Computed values

r²SCAN run on rhombohedral RbCd4P2As in R-3m, No. 166, H_i^{0} center, supercell size: 32 atoms, reference: pure elements finished: formation energy E_f = 0.88 eV
r2SCAN+rVV10 run on trigonal InGa3TeSe3 in P3m1, No. 156, Bi_Te center, site fraction 1/4 (remark: doubtful: the moment doesn't fit the electron count, so bands are partly filled on this k-mesh) finished: total magnetization of the cell = 0.556 Bohr magnetons, largest on-site spin moment = 0.105 Bohr magnetons
BEEF-vdW run on Cs2TaF2Br4 in C2/m, (110) surface, 6.1 Å film finished: WF = 3.60 eV
LDA run on rhombohedral indium oxide, Cu_In center, 25% Cu doping finished: calculated HOMO-LUMO gap = 0.000 eV
r²SCAN run on Ti3ZnC2 MAX phase, V_Zn^{0} center, 48-atom host supercell finished: D(E) averaged from about 0.4 eV below to about 0.4 eV above E_F = 0.451 states/eV per atom
HISS run on HfAt4 in P-1, V substituting for Hf, 1 in 6 (remark: doubtful) finished: calculated maximum gap around the Fermi energy = 1.602 eV
LDA run on tetragonal Ti3Se2 in I4/mmm, No. 139, 2D sheet, layer count 1 finished: WF = 4.50 eV
PET-MAD-S 1.6 (machine-learned potential) run on ScMoC2 in P63/mmc finished: mean atomic volume = 11.1 Å3/atom
PBEsol run on tetragonal AgTeCl2F4 in I4/mmm, No. 139 finished: D(E) averaged from about 0.4 eV below to about 0.4 eV above E_F = 0.153 states/eV per atom
MACE-MPA-0 (machine-learned potential) run on rhombohedral Ba2LaTaO6 in R-3, No. 148, La_Ba^{0} center, supercell size: 30 atoms, reference: pure elements finished: formation energy E_f = -0.43 eV
HSE06 run on tetragonal HfNb2Ga2 (100) surface in P4/mbm, No. 127, 14.0-Å-thick slab finished: D(E) averaged from about 0.2 eV below to about 0.2 eV above E_F = 0.658 states/eV per atom
BEEF-vdW run on monoclinic BeV2O6 in C2, No. 5 (remark: doubtful: it includes the strain energy of another functional's geometry) finished: E_f = -2.39 eV atom⁻¹
r²SCAN run on In2Al3N5 in C2, Zn substituting for Al (site 1 of 2), 1 in 9 finished: calculated maximum gap around the Fermi energy = 1.628 eV, calculated HOMO-LUMO gap = 0.015 eV
PBEsol run on monoclinic PdAg4Sn (010) surface in C2/m, No. 12, 8.5-Å-thick slab finished: D(E) averaged from about 0.2 eV below to about 0.2 eV above E_F = 0.316 states/eV per atom
PBEsol run on monoclinic Li4Si2TeSe4S in Cm, No. 8 finished: average nearest-neighbor distance around S (CN = 4) = 2.403 Å, average nearest-neighbor distance around Te (CN = 4) = 2.644 Å
HSE06 run on monoclinic Fe3Co3PdNi9 in Pm, No. 6, V_Ni^{0} center (site 4 of 9), 32-atom host supercell finished: D(E) averaged from about 0.4 eV below to about 0.4 eV above E_F = 0.270 states/eV per atom, spin polarization around the Fermi energy = -27.34 %, total magnetization of the cell = 44.41 Bohr magnetons, largest on-site spin moment = 3.419 Bohr magnetons